Crystal; System; Functional; Remark; Energy required to desorb the volatile reaction product [eV]
α-cristobalite SiO2(101) surface with 4.9 NH2 groups per nm²; "etch step (*O)2SiF2 + HF(g) + H2O(g) → (*O)SiF3 + *OH + H2O(g) (HF breaking the Si-O back bond, with H2O as the proton's relay; once the site has reacted with 1 HF), periodic slab with a lateral area of 1.63 nm²"; HSE06-D3(BJ)//r2SCAN+rVV10 with a CCSD(T) cluster correction; "not checked against measurements; a better way to the gas may need less; the surface is metastable, as it has a lower form"; 0.58